First-principles data

formula, space group, system, method, result
Al₂C₂NbTi₃, P3m1, -, r2SCAN, reflectance at a wavelength of 450 nm 48 %; reflectance at a wavelength of 550 nm 42 %; reflectance at a wavelength of 633 nm 45 %; reflectance at a wavelength of 650 nm 45 %
As₂CaCuO₇, P2₁/c, -, r²SCAN+U, number of 3d electrons per copper atom in filled states 9.2; Cu 3d-band center vs. VBM (occupied states) -2.87 eV; number of 4s electrons per arsenic atom in filled states 0.5; As 4s-band center vs. VBM (occupied states) -8.75 eV; number of 4p electrons per arsenic atom in filled states 1.2; As 4p-band center vs. VBM (occupied states) -4.81 eV
O₃PdRh, Cmmm, -, r2SCAN, ⟨q_Bader⟩(Pd) 1.09 e; ⟨q_Bader⟩(Rh) 1.55 e; ⟨q_Bader⟩(O) -0.88 e
Cr6RuIr5, Immm, 99Ru Mössbauer spectrum, r2SCAN, Ru Mössbauer shift δ (w.r.t. Ru metal) 0.02 mm/s; Ru quadrupole coupling constant 0.19 mm/s; electric field gradient Vzz at Ru 2.52 ×10²¹ V/m²; Ru-site field-gradient asymmetry parameter 0.07
Pt₃RhY₄, Pmm2, -, r2SCAN, unscreened Drude plasma energy 4.10 eV; smallest eigenvalue of the unscreened plasma frequency tensor 2.93 eV; lowest plasmon frequency 11.73 eV; solar absorptance at zero transmittance 45 %; T_vis of a 10 nm film 25 %; hyperbolic spectral bandwidth Δ(ħω) 0.00 eV
InPt₂Y₂, Cmmm, -, r2SCAN, reflectance at a wavelength of 450 nm 44 %; reflectance at a wavelength of 550 nm 50 %; reflectance at a wavelength of 633 nm 52 %; reflectance at a wavelength of 650 nm 52 %
Ce₃InK₃Se₈, R3̄m, -, r²SCAN+rVV10, volume magnetization μ0M 0.049 T; spin polarization of the density of states at the Fermi level 100 %
AsGePZn, I2₁2₁2₁, -, r2SCAN, G 49.3 GPa; Young's modulus E 122 GPa; ν 0.24; ρ_calc 4.79 g/cc; inverse volume compressibility 76.9 GPa; elastic anisotropy index Aᵁ 0.48
C₃₆H₃₀As₂N₂O₄Pd, P1̄, -, r²SCAN+rVV10, dNN(H–C) 1.08 Å; dNN(N–O) 1.23 Å; NN C–C separation 1.39 Å; dNN(C–As) 1.93 Å; dNN(N–Pd) 2.02 Å
B₂Ni₈PtSi₄, I4̄2m, -, r2SCAN, number of 2p electrons per boron atom in filled states 2.7; occupied B 2p band center relative to the Fermi level -5.60 eV
Al₆FeGe₂, P6̄2m, -, r2SCAN, ρλ along the worst axis 39.1 ×10⁻¹⁶ Ω m²
C₁₆H₁₄N₂O₃S, P1̄, -, r2SCAN, r2SCAN band gap before spin-orbit correction 2.80 eV
Bi₃CsSe₅, Pnma, -, r²SCAN+rVV10 shifted to the HSE06 gap, "n (E ∥ a, λ = 589 nm) 3.90; refractive index along the b axis at 589 nm 4.35; index of refraction along c at a wavelength of 589 nm 4.93"
CrNbO₆Ta, P4₂nm, -, r²SCAN+U shifted to the HSE06 gap, index of refraction at 589 nm for light polarized perpendicular to the c-axis 2.55; index of refraction along c at a wavelength of 589 nm 3.33
CaZn₁₂, I4/mmm, -, r2SCAN, imaginary part of the dielectric constant due to interband transitions at 0.5 eV 111; imaginary part of the dielectric constant due to interband transitions at 0.75 eV 75; imaginary part of the dielectric constant due to interband transitions at 1 eV 51; imaginary part of the dielectric constant due to interband transitions at 1.25 eV 36; imaginary part of the dielectric constant due to interband transitions at 1.5 eV 37; imaginary part of the dielectric constant due to interband transitions at 2 eV 34
B₂Co₅Zr, Immm, -, r2SCAN, average Bader volume per Zr atom 12.7 Å3; average Bader volume per Co atom 10.8 Å3; average Bader volume per B atom 8.9 Å3
Sr2NiO4, Fd-3m, -, r²SCAN+U, Ni local moment 2.02 Bohr magnetons; O local moment 0.40 Bohr magnetons
C₁₄H₇N₃O₆, P2/c, -, r²SCAN+rVV10, distance to the convex hull 435 meV/atom; E_coh per atom 5.34 eV per atom; ρ_calc 1.66 g/cc
CrMnMoV, F4̄3m, -, r2SCAN, imaginary part of the dielectric constant due to interband transitions at 3 eV 31; imaginary part of the dielectric constant due to interband transitions at 5 eV 14
Cu₂F₈PbRb, I4̄, -, HSE06, highest Cu on-site moment magnitude within atom-centered spheres 0.80 Bohr magnetons
Cl₆RbTi₂, C2/m, -, r²SCAN+U+rVV10, volume magnetization μ0M 0.14 T
GaIr₄Sc₃, R3̄m, -, r2SCAN, imaginary part of the dielectric constant due to interband transitions at 3 eV 9.5; imaginary part of the dielectric constant due to interband transitions at 5 eV 16
LaO₁₂Tc₃, R3c, -, r2SCAN, electron effective mass for density of states calculations 6.2 m₀; Nc at 300 K 3.9e+20 cm⁻³; energy of the next conduction band above the lowest one 0.00 eV; hole effective mass 24 m₀; density-of-states mass md* for holes 22 m₀; effective DOS Nv (T = 300 K) 2.5e+21 cm⁻³
Ca₂CeLiTe₄, P2/m, -, r²SCAN+rVV10, Te 5p-band center vs. VBM (occupied states) -2.13 eV
MgPdZn₆, C2/m, -, r2SCAN, ⟨q_Bader⟩(Mg) 1.59 e; ⟨q_Bader⟩(Pd) -0.83 e; ⟨q_Bader⟩(Zn) -0.13 e
Br₅FeKLi, C2/c, -, r²SCAN+U+rVV10, dNN(Fe–Br) 2.35 Å; dNN(Li–Br) 2.43 Å; dNN(K–Br) 3.18 Å
ordered Cd₀.₅Zn₀.₅Se, Cm, -, r²SCAN+rVV10, average Bader volume per Cd atom 21.6 Å3; average Bader volume per Zn atom 14.8 Å3; average Bader volume per Se atom 32.2 Å3
Al₂Zn₃, P2₁/m, -, r2SCAN, volume per atom 15 Å³/atom
ZrAgB, Cmcm, -, r2SCAN, NN B–B separation 1.80 Å; dNN(Zr–B) 2.50 Å; dNN(Ag–B) 2.66 Å
I₂O₉P₂, Cc, -, r2SCAN, average Bader volume per P atom 2.9 Å3; average Bader volume per I atom 20.0 Å3; average Bader volume per O atom 16.4 Å3
Mo3Zn2N, P4132, -, r2SCAN, CIE 1976 lightness 78; CIELAB a* 1; b* value 2; CIELAB chroma C* 2
B₂CeIr₃, P6/mmm, -, r2SCAN, plasma frequency 3.09 eV; rms electron group velocity at EF 3.70 ×10⁵ m/s; resistivity–mean free path product (ρλ) 21.0 ×10⁻¹⁶ Ω m²; minimum plasma frequency 2.55 eV; maximum plasma energy ħω_p 3.95 eV; resistivity–mean free path product along the best axis 12.6 ×10⁻¹⁶ Ω m²